Calculated properties

With HSE06, we obtain for Mn(Si) in zinc-blende SiGe (an ordered alloy, charge +1, spin 1, about Td symmetry, nucleus: Ge with 4 Si at 2.40 to 2.41 Å, 6.07 Å from the atom with the most spin, mean of 12 alike) (remark: may be spin-contaminated; the isotropic part lacks core polarization) an isotropic component of the germanium-73 hyperfine tensor of 0.34 MHz and a uniaxial part (A∥ − A_iso)/2 of the Ge-73 hyperfine tensor of 0.83 MHz.
With harmonic transition-state theory on rev-vdW-DF2, we obtain for the reaction Al(Me-amd)I* → Al(Me-amd)* + I* on Al-terminated Ni2Al3(10-11) (Me-amd: N,N'-dimethylacetamidinate) (remark: this method missed its lab check on barriers) a 200 °C forward rate constant, log10(k/s⁻¹) of 8.2, a 300 °C forward rate constant, log10(k/s⁻¹) of 9.0, a 400 °C forward rate constant, log10(k/s⁻¹) of 9.5 and a common logarithm of the rate constant of the back reaction in s⁻¹ per site, at 300 °C and unit coverages of 8.8.
Calculations on gas-phase loss of pyridine from YCl3(py) (py: pyridine) with ωB97M-V//ωB97X-D3(BJ) (remark: not checked against measurements) yield a bond dissociation energy at 0 K of 1.63 eV.
With r2SCAN ΔSCF on r2SCAN+rVV10 geometries, we obtain for a Si atom (in Cl4Si2; bonded to Cl and Si, and to 2 O of the surface) of reacted Si2Cl6 (split into Cl4Si2 (on O) and 2 × Cl (on Hf)) on hydroxyl-terminated monoclinic HfO2 (-111) (terminal OH: 2.3 nm⁻², bridging OH: 2.3 nm⁻², H2O: 2.3 nm⁻²) (at a coverage of 0.76/nm²) (remark: its lab check passed, but had no case like this; other products may be lower) a Si 2p3/2 core-level binding energy (CLBE, from the surface's pre-adsorption vacuum level, aligned to one measured peak) of 107.18 eV.
Calculations on hcp Ru (11-24)[1-100] symmetric tilt grain boundary containing Mg (Ru substitutional site, 2.6 Å off the boundary plane, 1 solute/0.65 nm²) with r²SCAN (remark: this method missed its lab check) yield an energy of the segregated solute minus that of the solute on a substitutional site in bulk Ru of 0.05 eV.
With r2SCAN with HSE06 band edges, we obtain for Er(Ga) in Al3GaP4 (P-43m, No. 215) (ordered alloy, under the most favorable growth conditions for the defect, Δμ_Er = -2.61 eV and Δμ_Ga = 0 eV relative to the elemental phases) (remark: the guest's 4f shell is frozen; not checked against measurements) a charge-state 0 formation energy (EF at the VB maximum) of 2.10 eV and a defect formation energy at mid-gap of 2.10 eV.
Calculations on the V(N)-Sc(Al) associate in 2H-AlN (charge -1, spin 1, about Cs symmetry, nucleus: Al with 4 N at 1.86 to 1.90 Å, 5.3 Å from the atom with the most spin, mean of 2 alike) with PBEsol on HSE06 geometries yield a quadrupole coupling constant CQ(²⁷Al) of 2.17 MHz and a Voronoi spin population of the atom of 0.011 electrons.
With CCSD(T)//ωB97X-D3(BJ), we obtain for the gas-phase formation of MoO2(OOH)I and HI from MoO2I2 and H2O2 by protonolysis (remark: the same calculation in ωB97M-V missed its lab check on activation energies; its basis overbinds saddles with such heavy atoms, so the barrier is probably too low) a ΔH‡(298 K) relative to separated reactants on the singlet surface of 42.4 kJ mol⁻¹.
With PBE0-D3(BJ)//ωB97X-D3(BJ), we obtain for the gas-phase dissociative ionization e⁻ + Cr(CO)4(OH2) → Cr(CO)4 + H2O⁺ + 2 e⁻ (remark: not checked against measurements) a 0 K thermochemical threshold energy of 13.42 eV.
Calculations on the Be(B)-Be(B) associate in c-BN (charge -1, spin 1/2, about C2v symmetry, nucleus: N with 2 B at 1.49 Å and 2 Be at 1.69 to 1.70 Å, with the most spin) with HSE06 yield a ¹⁴N principal hyperfine coupling constant (smallest in magnitude) of -9.60 MHz, a ¹⁴N principal hyperfine coupling constant (middle by magnitude) of -9.63 MHz, a ¹⁴N hyperfine A-tensor eigenvalue with the largest absolute value of 62.2 MHz and a core spin-polarisation contribution to the ¹⁴N Fermi contact term of -23.7 MHz.
With r2SCAN on HSE06 geometries, we obtain for Mn(Ga) in ZnGaInO4 (P2/m, No. 10) (Ga and Zn ordered in rows, charge -1, spin 5/2, about Cs symmetry, nucleus: Ga with 5 O at 1.84 to 2.22 Å, 3.33 Å from the atom with the most spin, mean of 2 alike) a Voronoi spin population of the atom of 0.007 electrons.
With HSE06, we obtain for S(Te) in zinc-blende CdTe an only stable charge state of 0.00 e.
With harmonic transition-state theory on r2SCAN+rVV10//rev-vdW-DF2, we obtain for the elementary step Zr(C2H5)Br3(ads) + H(ads) → ZrBr3(ads) + C2H6(ads) on D023-ZrAl3(110) (Al termination) (remark: the same calculation in rev-vdW-DF2 missed its lab check on barriers) a log10 of the forward rate constant in s⁻¹ at 200 °C, per site at unit coverages of 4.5, a log10 of the forward rate constant in s⁻¹ at 300 °C, per site at unit coverages of 6.1, a log10 of the forward rate constant in s⁻¹ at 400 °C, per site at unit coverages of 7.2 and a common logarithm of the rate constant of the back reaction in s⁻¹ per site, at 300 °C and unit coverages of 7.1.
With r2SCAN+rVV10, we obtain for the band of the skeletal bend at Si bonded to B and three Si (mixed with the torsion of BH2 bonded to B; motion of the slab's own bonds; one mode per cell) at the reacting site after the step Si-H* + B2H6 → Si-B2H5* + H2 on H-terminated Si(100)-(2×1) (one H per dimer atom) (lateral cell size 1.2 nm²) (remark: not checked against measurements; the product may have lower forms) a per-cell infrared absorption intensity for light polarized normal to the surface of 0.1 km/mol.
Calculations on a 2-atom Mg cluster on α-cristobalite SiO2(101) with 4.9 single silanols per nm² (lowest form found, unreacted with the surface) with rev-vdW-DF2 (remark: the same calculation in r2SCAN+rVV10 missed its lab check) yield an Eb/n relative to isolated adatoms (positive = attractive) of 0.05 eV, a binding energy of one atom to the rest of the adsorbed cluster, relative to an isolated adatom (positive if bound) of 0.10 eV, an energy per atom above the bulk-metal reference of 1.16 eV and a cohesive energy per atom of the adsorbed cluster, including its bonding to the surface, vs. free atoms (positive = bound) of 0.22 eV.
Calculations on Ge_Si close to the SiO2–Si3N4 interface (interface 2, depth 0.9 Å into a-SiO2, CN(N) = 1, CN(O) = 3) with HSE06 (remark: one site in one model) yield a total spin moment in charge state -2 of 0.00 μ_B, a minimum bond length at the Ge atom (Ge–O bond), charge state -2 of 1.877 angstrom and a Q(Ge) from IAO analysis, charge state -2 of 0.71 e.